First-principles data

harmonic transition-state theory on rev-vdW-DF2 gives the H-transfer step from adsorbed CH2C(O)CHCCHC to the Ru(0001) surface, CH2C(O)CHCCHC* → CHC(O)CHCCHC* + H* (remark: this method missed its lab check on barriers) a log10 of the forward rate coefficient in s⁻¹ at 200 °C of 5.8, a log10 of the forward rate coefficient in s⁻¹ at 300 °C of 7.1, a log10 of the forward rate coefficient in s⁻¹ at 400 °C of 8.0 and a log10 of the reverse reaction rate per site in s⁻¹ at unit coverages and 300 °C of 8.2. unimolecular rate theory on CCSD(T)//PBE0-D3(BJ) gives gaseous Al(C2H5)2I (10 Pa in 100 Pa of N2) (remark: the same calculation in ωB97M-V missed its lab check on main-group rates) a log10 of the summed rate of all one-step unimolecular decomposition pathways in s⁻¹ at 100 °C of -7.3, a log10 of the summed rate of all one-step unimolecular decomposition pathways in s⁻¹ at 200 °C of -3.0, a log10 of the summed rate of all one-step unimolecular decomposition pathways in s⁻¹ at 300 °C of -0.1, a log10 of the summed rate of all one-step unimolecular decomposition pathways in s⁻¹ at 400 °C of 1.9 and a temperature at which the total single-step unimolecular decomposition rate constant reaches 0.01 s⁻¹ of 230 °C. one-shot HSE06 on r²SCAN+rVV10 orbitals and geometries gives a free-standing (101) film of 4 cation layers cut from anatase (I41/amd) TiO2 (2×1 cell, with 5 H2O taken up on each face per 39 Å² cell) (remark: not checked against measurements; some molecules are loosely bound and turn easily; sensitive to the arrangement of H; the k-mesh can miss a band edge) a VBM depth below the mean vacuum level of the two faces of 7.64 eV. r²SCAN+rVV10//PBE0-D3(BJ) predicts that the gas-phase reaction Al(CH3CH(CH2)CH3)2(CH3O) → Al(CH3CH(CH2)CH3)(CH3O) + CH3CH(CH2)CH3 (remark: not checked against measurements) has a heat of reaction, ΔH, at 298 K of 297.9 kJ/mol. PBE0-D3(BJ)/SMD//B3LYP-D4 gives Ga–O bond cleavage in the gallium silicate cluster model [Ga(OH)3–OSi(OH)3]⁻ by aqueous HCl (3 further explicit waters, etchant at 1 mol/L, its parts already together, an alternative to the lowest path found, a path on which the metal first binds the new group) (remark: this method missed its lab check; the vibrations don't confirm a saddle; the metal has fewer neighbors than in many solids, so may react far more easily than its film; the metal may hold too few waters; ωB97M-V's barriers on metals are below measured ones; forms with a further bridge, which can be much lower, were left out) an activation free energy at 25 °C (largest rise from the reactants or any earlier minimum) of 55.9 kJ/mol. r2SCAN meta-GGA gives a Ga atom (neighbours O at 1.84, 1.89, 1.91, 1.91 and 2.30 Å; nearest metal Ga at 2.79 Å; 4.67 Å from the defect) at an O vacancy holding one H (charge 0; as H on metal; the missing O was bonded to 3 Ga; nearest metals Ga at 1.7 Å, Ga at 2.0 Å, Ga at 2.2 Å, Ga at 3.0 Å and Ga at 3.4 Å) in Ga2O3 in the amorphous phase (remark: a learned potential made the glass; this form is never the stable one in HSE06) a Ns↑ − Ns↓ in the atom's PAW sphere of 0.005 electrons, a spin-up minus spin-down p occupancy of the atom's PAW sphere of 0.004 electrons and a d-orbital spin population in the atom's PAW sphere of 0.001 electrons. HSE06 on r²SCAN geometries predicts that an O atom (bonded to 3 Ga; 2.93 Å from the defect) at an O vacancy (charge +2; the missing O was bonded to 1 Ga and 2 Zn; nearest metals Zn at 2.2 Å, Zn at 2.4 Å, Ga at 2.5 Å, Ga at 2.7 Å and Ga at 2.7 Å) in a-InGaZnO4 obtained at a quenching rate of 270 K ps⁻¹ (remark: such values missed their lab check; a learned potential made the glass; includes a lasting rearrangement of the glass) has an oxygen-17 quadrupolar coupling C_Q of 6.68 MHz. PBEsol at r²SCAN's lattice predicts that Hf on Al's site next to interstitial O in alpha-Al2O3 [R-3c] (charge +1, C1 symmetry, local vibrational mode: the highest of 2, mainly a stretch of O-O) (remark: its lab check passed, but had no case like this) has a harmonic vibrational wavenumber of 1055 1/cm. r²SCAN+rVV10 gives a 2-atom Ir cluster on TiN(111), with a full layer of O in the places of the next N, and H on one O in three (lowest form found, unreacted with the surface) (remark: this method missed its lab check; rests on an intact structure that is metastable against reacting with the surface; an idealized termination) a per-atom dissociation energy of the supported cluster into isolated adatoms of 1.66 eV, a detachment energy of one atom to an isolated adatom of 3.32 eV, an energy per metal atom referenced to the bulk phase of the metal of 4.55 eV and a per-atom atomisation energy of the adsorbed cluster into gas-phase atoms, leaving the clean slab of 3.03 eV. B2GP-PLYP-D3(BJ)//ωB97X-D3(BJ) predicts that the gas-phase ion-pair formation e⁻ + Mo(allyl)(CO)2 → Mo(allyl)(CO)⁻ + CO⁺ + e⁻ (remark: not checked against measurements; a ground state's spin is unsure; spin-contaminated) has a thermodynamic threshold (T = 0 K) of 15.04 eV. HSE06 on r²SCAN geometries predicts that cleavage along a (110) plane doped with Ge at Si sites in Si [Fd-3m] (1.19 Ge per nm² or 1 per 4 primitive cells of the plane, neutral cell, cut between atomic planes 1.92 Å apart) (remark: not checked against measurements) has a change in relaxed work of separation per Ge atom (bulk-to-surface segregation energy, negative if embrittling) of -0.32 eV, a relative shift of the relaxed separation work from the pure-crystal value of -1.8 % and an ideal work of separation to form two relaxed surfaces of 3.44 J m⁻². PBE0-D3(BJ)//ωB97X-D3(BJ) gives the gas-phase reaction Al(CH3CH(CH3)O)(CH3)2 + SiH3OSiOSiH3 → Al(Si(CH3)(OSiH3)2)(CH3CH(CH3)O)(CH3) (second reactant: a molecular model of a twofold Si, which is a silylene; surface modeled: silica) (remark: not checked against measurements; the new group bends back onto the metal, which a surface may not allow) a reaction enthalpy ΔHr (298 K) of -152.5 kJ/mol.